DFT results

According to rVV10, Fe5Pt (Cmmm) has an average DOS within approximately ±0.2 eV of the Fermi level of 0.812 states/eV per atom, a spin polarization around the Fermi energy of -19.44 % and a highest spin magnetic moment among all atomic sites of 2.604 μB.